First-principles data

Q: What does HSE06 hybrid DFT give for NbSi3C4 (space group Cm)?
A: The calculated band gap is 0.00 eV.

Task: estimate the r2SCAN meta-GGA result for ScRhNiIn (space group Imm2).
Answer: DOS within ~0.4 eV of E$_F$ 0.611 states/eV per atom

Task: estimate the DFT (PBEsol) result for CaLaZn$_4$ (space group Imm2).
Answer: Debye characteristic temperature from elastic data 236.9 K

Q: What does EAM (force field) give for Ag$_2$Ni$_5$ (space group I4/mmm)?
A: The volume per atom is 12.9 Å^3/atom.

Task: estimate the TPSSh result for Al$_4$NP$_2$As (space group Cm) (fixed Ga$_4$NP$_2$As cell).
Answer: calculated band gap 0.92 eV

Task: estimate the r2SCAN meta-GGA result for Sc4As3S (space group Cmmm).
Answer: a-axis lattice constant 7.659 Å, b-axis length 10.82 Å, c 3.828 Å, theoretical density 4.571 g/cc and average nearest-neighbor distance 2.704 Å

Task: estimate the rSCAN result for TaAl$_2$ (space group P6/mmm).
Answer: DOS within ~0.2 eV of E$_F$ 0.685 states/eV per atom and mean Fermi speed 3.735 10⁵ m/s

Q: What does Stillinger-Weber (force field) give for HgZn$_2$S$_2$Se (space group Imm2)?
A: The Hill shear modulus is 23.36 GPa, the Young's modulus (Voigt–Reuss–Hill average) is 63.32 GPa, the ν$_H$ is 0.355, the longitudinal wave speed c$_L$ in a polycrystal is 4.216 km s⁻¹, the S-wave velocity of the polycrystalline material is 1.998 km s⁻¹ and the Debye characteristic temperature from elastic data is 237.3 K.

Q: What does optB88-vdW give for AgAuGe$_2$Se$_2$S$_4$ (space group Cm)?
A: The volume per atom is 24.1 Å^3/atom.

Task: estimate the HISS result for La2AsSe (space group P4/mmm) (remark: without LO-TO splitting).
Answer: highest-frequency Γ mode without LO–TO splitting 181 cm-1

Q: What does r2SCAN meta-GGA give for YCu3P2 (space group P-3m1)?
A: The enthalpy of formation is -0.65 eV/atom.

Q: What does r2SCAN+SOC give for MgGa2SeSTe2 (space group P1)?
A: The enthalpy of formation is -0.78 eV/atom.